HSE run on Al7BN8 [#8], Nb_Al, alloy with ordered site occupancy, 4b crystallographic site with 4 adjacent nitrogen atoms, 1.90 Å away on average finished: zero-phonon line for hole capture in charge state +1 = 2.82 eV, structural relaxation energy after a defect of charge +1 captures a hole = 1.23 eV, mean phonon energy ħω for hole capture at q = +1 = 70 meV, Huang–Rhys factor S (lower bound, hole capture, q = +1) = 17.6, classical barrier ΔE_b for non-radiative hole capture in the +1 charge state = 0.51 eV, E_em (radiative h⁺ capture, initial charge +1) = 1.58 eV
r2SCAN+rVV10//rev-vdW-DF2 run on the reaction Si3H8* → SiH3SiH2SiH2* + H* on Si-terminated Mo3Si(110) precovered with 7.4 Br per nm², 1.35 nm² cell (remark: the same calculation in rev-vdW-DF2 missed its lab check on clean surfaces' barriers; it may split as it lands; the layer rearranges into a higher form than its reference, and a lower one may exist; only an estimate, as no saddle converged) finished: barrier height from the adsorbed reactant to the transition state = 1.10 eV
r²SCAN run on RhSi [Pnma], Mg migration by the vacancy mechanism, on Si's site, paired with a vacancy of Si, axes b < a < c (remark: not checked against measurements; activation energies built on it missed their lab check) finished: migration energy along [010] = 1.04 eV, upper bound on the barrier to 3D long-range migration, E_m = 1.91 eV, highest transition-state energy among the impurity hops, referenced to the ground-state impurity–vacancy complex = 0.45 eV
DD-PBE0 on HSE06 geometries run on 2H-aluminium nitride, C_N–B_Al, charge +2, spin 1/2, about Cs symmetry, nucleus: Al with 3 N at 1.85 to 1.89 Å and 1 C at 2.33 Å, 2.33 Å from the atom with the most spin, mean of 2 alike finished: ²⁷Al quadrupolar coupling constant = 15.7 MHz, Voronoi spin population of the atom = 0.045 electrons
rev-vdW-DF2 run on bare tetragonal SrTiO3(001), TiO2-ended, ordered monolayer of the phosphonic acid C8H19O3P (R-PO(OH)2 → RPO3H* + H*, R = octyl, H* on a surface anion), Γ = 3.3 molecules nm⁻², 1/cell (remark: this kind of calculation missed its lab check; such changes were mostly too negative) finished: work function change upon coating (vacuum level shift, no band bending) = -0.92 eV
DD-r2SCAN run on β-Si3N4 [P63/m], C on N's site next to C on Si's site, in its lowest form at each charge (remark: the supercell may bias an open shell's anisotropy; not checked against measurements) finished: biaxial strain coefficient of the formation energy, (001) plane, tensile strain positive, charge state q = 0 = 116 meV/%, dE_f/dε for uniaxial stress ∥ [100] (ε > 0 in tension, q = 0, min. over orientations) = 11 meV/%, rate of change of the formation energy with uniaxial-stress tensile strain along [100], q = 0, highest value over orientations = 52 meV/%
TASK run on O interstitial near the amorphous ZrO2/amorphous Al2O3 interface, a-ZrO2 side, 2.7 Å from interface 1, nearest neighbors 1 Al and 1 O (q = +2), 3 Al (q = -2) (remark: one site in one model; includes a wider rearrangement of the stack; the defect moves or rebonds away from this site; its depth differs with its charge; the same calculation in HSE06 missed its lab check) finished: U_eff = E(q+1) + E(q−1) − 2E(q) at q = +1 = 0.73 eV
LAK on r2SCAN geometries run on a-InGaZnO4 (low density, 5.24 g/cc), O atom (bonded to 2 Ga and 1 Zn; 2.69 Å from the defect) at an O vacancy with one H 3.1 Å away (charge -1; as H on metal; the missing O was bonded to 1 In, 2 Ga and 1 Zn; the metals nearest to the vacant site are Zn at 1.6 Å, In at 2.0 Å, Ga at 2.3 Å, In at 3.2 Å and Ga at 3.4 Å) (remark: such values missed their lab check; a learned potential made the glass; it may ionize in a larger cell; metals trap two of the electrons, and in HSE06 such forms are almost never as stable as charge +1) finished: electric quadrupole coupling constant C_Q of the O-17 nucleus = 4.37 MHz
CCSD(T)//ωB97X-D3(BJ) run on gas-phase ion-pair formation e⁻ + Si(SiMe3)F3 → Si(SiMe3)F2⁺ + F⁻ + e⁻ (remark: not checked against measurements) finished: thermochemical threshold at 0 K = 10.33 eV
r2SCAN on HSE06 geometries run on α-germanium, H_i–V_Ge, at the measured lattice, charge 0, spin 1/2, about Cs symmetry, nucleus: Ge with 3 Ge at 2.46 to 2.55 Å and 1 H at 2.72 Å, 3.57 Å from the atom with the most spin, mean of 2 alike (remark: probably depends on the cell's size; sensitive to the k-mesh; the isotropic part lacks core polarization) finished: ⁷³Ge Fermi contact hyperfine interaction = -31.8 MHz, ⁷³Ge dipolar hyperfine constant T (A∥ = a_iso + 2T) = -1.89 MHz
r²SCAN run on near-interfacial V_O (N added) in GeO2/Ge(001), distance from interface 1 into the amorphous GeO2: 0.4 Å (remark: one site in one model; not checked against measurements) finished: dissociation energy for release of a free N atom, defect charge q = +1 in both initial and final states = 4.56 eV, dissociation energy for release of a free N atom, defect charge q = 0 in both initial and final states = 4.16 eV, dissociation energy for release of a free N atom, defect charge q = -1 in both initial and final states = 4.91 eV, energy required to remove N as a free atom with E_F at the top of the Ge valence band = 4.27 eV, N detachment energy to a free atom (electron chemical potential at Ge midgap, positive if bound) = 4.40 eV, energy gained on binding a free nitrogen atom when the Fermi level lies at the conduction band minimum of germanium = 4.53 eV
HSE06 on r2SCAN geometries run on amorphous ternary oxide containing indium and gallium in a mole ratio of 1 to 5, Ga atom (bonded to 4 O; 2.39 Å from the defect) at an O vacancy with one H 4.1 Å away (charge +1; as H on metal; the missing O was bonded to 3 Ga; the metals nearest to the vacant site are Ga at 2.2 Å, Ga at 2.6 Å, Ga at 2.9 Å, Ga at 3.1 Å and Ga at 3.1 Å) (remark: such values missed their lab check; a learned potential made the glass; the sign means little, as η is near 1) finished: ⁷¹Ga quadrupole coupling C_Q (eQV_zz/h) = -16.6 MHz